We ran DFT-PBEsol on Na2LiInBr6 (R3, #146) and found that its mean electronic dielectric constant ε∞ is 3.216, its direction-averaged n(0) is 1.793 and its signed birefringence (nε − nω) is -0.112.

When Zr6PtSb2 (P-62m, #189) (ε_biax = +3.6% in the (11-20) plane, all other strains zero) is calculated with MS-B86bl, the average DOS within approximately ±0.2 eV of the Fermi level is 0.739 states/eV per atom, the total energy per atom referenced to zero strain is 43.89 meV per atom and the average in-plane stress (tensile positive) is 8.329 GPa.

When Ca2IrH5 (I4mm, #107) is calculated with PET-OMAD-S (machine-learned potential), the formation energy from the elements is -0.67 eV atom⁻¹.

When LaAlTe2 (Pm, #6) is calculated with r2SCAN+SOC, the cell volume per atom is 29.8 Å^3/atom.

When SrMgAl4 (P6/mmm) (+2% uniaxial strain along [11-20], other dimensions held) is calculated with PET-MAD-S 1.6 (machine-learned potential), the total energy per atom referenced to zero strain is 2.465 meV per atom and the stress along the uniaxial loading direction (positive for tension) is 1.733 GPa.

When In5Al3P4Sb4 (R3m) is calculated with MS-PBEl (remark: doubtful: it includes the strain energy of another functional's geometry), the formation energy from the elements is -0.19 eV atom⁻¹.

We ran HSE06+BSE on ilmenite-type ZnSiO3 (R-3) and found that its BSE refractive index at 589 nm is 1.877. When ZnSiO3 (amorphous) is measured, the refractive index is 1.65 (at 589 nm).

When Au4GeBi2S (I-42m, #121) (in the In4GeBi2S lattice) is calculated with DFT-PBEsol, the lowest Γ-point phonon frequency excluding acoustic modes (imaginary reported as negative) is 20.90 cm^-1.

We ran PET-OMat-S (machine-learned potential) on Ga2NAs (P-4m2, #115) (shear strain of +1.5% between the [110] and [001] directions) and found that its lowest Γ-point phonon frequency excluding acoustic modes (imaginary reported as negative) is 62.38 cm^-1.

We ran DFT (LDA) on KNa2POS3 (Cm, #8) (under biaxial strain of +3% in the (001) plane) and found that its calculated band gap Eg is 2.92 eV.

We ran DFT (r2SCAN) on In5PSb4 (R3m, #160) (under biaxial strain of +1.5% in the (0001) plane) and found that its lowest Γ-point phonon frequency excluding acoustic modes (imaginary reported as negative) is 27.19 cm^-1.

When Cu2AgZn (P4/mmm) is calculated with DFT-PBEsol (remark: doubtful), the average band velocity magnitude at EF is 10.37 10⁵ m/s.

We ran DFT (r2SCAN) on D1a WNi4 (under uniaxial strain of +2.4% in the [110] direction) and found that its unit cell dimension c is 3.468 Å, its calculated density is 12.15 g/cm3, its average nearest-neighbor distance is 2.491 Å, its smallest first-neighbour distance of tungsten is 2.501 Å, its largest W–ligand distance in the first coordination shell is 2.589 Å and its mean lateral strain ε_lat is -0.792 %. When unstrained WNi4 (tetragonal b.c., ordered, I4/m) is measured, a = 5.73, c = 3.553 Å (X-ray diffraction).

When Rb2ZnCl4 (I4/mmm, #139) is calculated with PBEsol+D3(BJ), the lowest Γ-point phonon frequency excluding acoustic modes (imaginary reported as negative) is 58.53 cm^-1.

We ran DFT (r2SCAN) on Ag2HgSe4 (I4_1/a, #88) and found that its calculated density is 7.340 g/cm3, its average nearest-neighbor distance is 2.540 Å, its lattice parameter a is 6.495 Å, its unit cell dimension c is 15.71 Å and its mean distance between the mercury site and the 8 closest atoms is 3.248 Å.

When Sc4ZrC4 (I4/m, #87) is calculated with DFT-PBEsol, the average DOS within approximately ±0.2 eV of the Fermi level is 0.668 states/eV per atom, the shear modulus (VRH average) is 79.88 GPa, the Hill-averaged Young's modulus is 200.0 GPa, the elastic stiffness c11 is 238.0 GPa, the elastic stiffness c12 is 73.93 GPa and the elastic stiffness c13 is 73.70 GPa.